Simulation summary

Task: estimate the PET-OMAD-S (machine-learned potential) result for CdHg2Zn2Se5 (R3m).
Answer: formation energy from the elements -0.44 eV per atom

Q: What does HSE06 give for Cs2KRbAu4Se4 (Imm2) (+1% uniaxial strain along [100])?
A: The theoretical Eg is 2.61 eV.

Task: estimate the HSE06 result for trigonal AlGa3P3Sb (P3m1).
Answer: theoretical direct band gap 0.490 eV and directionally averaged hole effective mass (harmonic mean) 0.210 mₑ

Task: estimate the HSE06 result for rhombohedral Ge2Si3C2 (R3m).
Answer: formation energy from the elements 0.43 eV per atom

Task: estimate the r2SCAN result for tetragonal SnHg2ZnS4 (I-42m).
Answer: V/N 25.7 Å³/atom

Task: estimate the r2SCAN result for tetragonal TaZnGa2 (P4/mmm).
Answer: V/N 15.3 Å³/atom

Q: What does LDA give for tetragonal MgCd2HgSe4 (I-42m) ((001) plane strained biaxially by +1.2%)?
A: The V/N is 27.4 Å³/atom.

Q: What does r2SCAN give for cubic WMo2Cr (F-43m) ((001) plane strained biaxially by -1.5%)?
A: The theoretical density is 12.34 g/cc, the mean nearest-neighbour distance is 2.654 Å, the min. Mo–1NN distance is 2.654 Å, the maximum distance from Mo to its first-shell neighbors is 2.654 Å and the ε⊥ (normal to the (001) plane) is 0.945 %.

Q: What does PBEsol+DMFT give for tetragonal CoRuAg (I4mm)?
A: The maximum long-time d-shell magnetic moment in the paramagnetic phase is 0.664 Bohr magnetons, the largest instantaneous d-shell magnetic moment is 1.619 Bohr magnetons and the effective mass enhancement is 1.826.

Task: estimate the HISS result for Cu2ZnGeTe4 (I-42m) (-3% uniaxial strain along [110]).
Answer: theoretical Eg 0.57 eV

Task: estimate the r²SCAN+D3(BJ) result for orthorhombic Mo2RuCu (Cmmm).
Answer: formation energy from the elements 0.16 eV per atom

Q: What does r2SCAN give for tetragonal In2Ga2BN5 (I-4m2)?
A: The directionally averaged hole effective mass (harmonic mean) is 0.303 mₑ.

Q: What does MACE-MPA-0 (machine-learned potential) give for cubic Mg2ScCu (F-43m) (remark: without LO-TO splitting)?
A: The highest optical phonon frequency at Γ is 276 cm-1.

Task: estimate the HSE06+BSE result for YVO4 (I41/amd).
Answer: exciton binding energy (lowest direct state) 1.337 eV, excitation energy of the lowest-lying bright excitonic state 3.638 eV and refractive index at 589 nm including excitonic effects 2.076
When it is measured, the refractive index is 1.97 (at 800 nm).

Task: estimate the r2SCAN result for tetragonal Zr2RuIn (P4/mmm) (remark: without LO-TO splitting).
Answer: highest optical phonon frequency at Γ 210 cm-1

Task: estimate the MS2 result for hexagonal VAg2 (P6/mmm) (remark: not the ground state; doubtful).
Answer: density of states within about 0.2 eV of the Fermi energy 0.598 states/eV per atom and mean Fermi speed 2.940 10⁵ m/s